Calculated properties

When W2Mo6Cr (P-3m1) is calculated with r2SCAN meta-GGA, the nearest neighbours (Mo–Mo) is 2.65 Å, the nearest neighbours (Mo–Cr) is 2.69 Å and the nearest neighbours (W–Mo) is 2.71 Å. When KMnPuTe3 (P2_1/m) is calculated with r2SCAN+rVV10, the nearest neighbours (Mn–Te) is 2.68 Å, the nearest neighbours (Pu–Te) is 3.11 Å and the nearest neighbours (K–Te) is 3.50 Å.